First-principles data

When tetragonal ZrTiPd2Si2 [I-4] is calculated with MVS, the computed Eg is 0.00 eV.
We ran HSE06 hybrid DFT on tetragonal Mg4ZnGa [P4/mmm] (+3% strain applied along the [100] axis) and found that its computed Eg is 0.00 eV.
We ran DFT (PBEsol) on Fe6BN2 [P-31m] (at 15 GPa) and found that its computed Eg is 0.00 eV.
We ran r2SCAN meta-GGA on orthorhombic TiCo3CuAl [Amm2] and found that its computed Eg is 0.00 eV.
We ran HSE06 hybrid DFT on Au2CoGeS4 [Pmn21] (no spin) and found that its computed Eg is 0.00 eV.
We ran HSE06@PBE on orthorhombic RbCNS [Pbcm] and found that its computed Eg is 5.27 eV.
When orthorhombic NaP3O4Br2 [Amm2] is calculated with DD-RSH-CAM+SOC, the computed Eg is 1.75 eV.
We ran HSE06 hybrid DFT on tetragonal Cu2CdGeTe4 [I-42m] (+1% strain applied along the [001] axis) and found that its computed Eg is 0.66 eV.
We ran HSE06 hybrid DFT on monoclinic CdHgZn2Te4 [Pm] (under biaxial strain of -2.4% in the (001) plane) and found that its computed Eg is 1.29 eV.
When trigonal LaSnSbO6 [P-31c] is calculated with HSE12, the computed Eg is 5.61 eV.
We ran DFT (PBEsol) on trigonal SiSn [P3m1] and found that its computed Eg is 0.28 eV.
When Hf2ZrSnS8 [C2/m] is calculated with GW (G0W0 from PBEsol), the computed Eg is 1.03 eV.
When H-type La2Si2O7 [P-1] (-1.6% uniaxial strain along [010]) is calculated with HSE06 hybrid DFT, the computed Eg is 6.91 eV.
When SnMoSe3Te [Pm] is calculated with r2SCAN meta-GGA, the computed Eg is 0.00 eV.
We ran DD-PBE0 on tetragonal GaAl4As2Sb3 [I-4m2] (under biaxial strain of -1% in the (001) plane) and found that its computed Eg is 1.34 eV.
When hexagonal WV3C2N2 [P-6m2] is calculated with r2SCAN meta-GGA, the computed Eg is 0.00 eV.
When trigonal Rh5NiCu4 [P3m1] (cell parameters taken from Co5NiCu4) is calculated with DFT (PBEsol), the computed Eg is 0.00 eV.
When triclinic LaCoInGaBi [P1] is calculated with HSE06 hybrid DFT, the computed Eg is 0.00 eV.
When trigonal WSi2C3 [P3m1] (6 GPa) is calculated with r2SCAN meta-GGA, the computed Eg is 0.00 eV.
When trigonal Li2CdSTe [P3m1] (under biaxial strain of +1.5% in the (0001) plane) is calculated with HSE06 hybrid DFT, the computed Eg is 2.45 eV.
We ran MN15-L on InAu2Sb [P4/mmm] (+0.5% uniaxial strain along [100]) and found that its computed Eg is 0.00 eV.
When C7H5AtO2 [P21] is calculated with DD-r2SCANH, the computed Eg is 4.08 eV.
When monoclinic PdWS2Se2 [C2/m] is calculated with PBEsol+DMFT, the computed Eg is 0.00 eV.
When rhombohedral YZnPSe [R-3m] (cell parameters taken from YZnPS) is calculated with r2SCAN+D3(BJ), the computed Eg is 0.78 eV.